Q: What does r2SCAN give for tetragonal As1 Gd2 O5 (space group P4/n) (remark: the magnetic order is undecided)?
A: The net magnetization is 0.0 μB/atom.

Q: What does r²SCAN+rVV10 give for BiOS (space group Cmce)?
A: The net magnetization is 0.0 μB/atom.

Q: What does r2SCAN give for triclinic Ca1 Ge1 O5 Sn1 (space group P$\bar{1}$)?
A: The net magnetization is 0.0 μB/atom.

Task: estimate the r²SCAN+U result for triclinic Ca1 O10 V4 (space group P$\bar{1}$).
Answer: net magnetization 0.0 μB/atom